First-principles data

## a regular C-C bond near the interface of SiO2 on the polar faces of 4H-SiC (model 4), 1.1 Å into the 4H-SiC from interface 1, the Si face, (0001), of 4H-SiC against SiO2, at a site bonded to 1 C + 3 Si
HSE06 results
remark: one site in one model; the defect moves or rebonds away from this site
total spin moment in charge state +1: 1 Bohr magnetons
minimum carbon–carbon separation across the vacancy in the +1 charge state: 1.58 angstrom
largest Hirshfeld-projected spin on any one atom, an C atom, charge state +1: 0.57 Bohr magnetons

## a vacancy of Se in free-standing monolayer 2H-WSe2
HSE06 results
remark: such sites, shapes and spins missed their lab check
net magnetic moment from spin at q = 0: 0.0 Bohr magnetons
net magnetic moment from spin at q = -1: 1 Bohr magnetons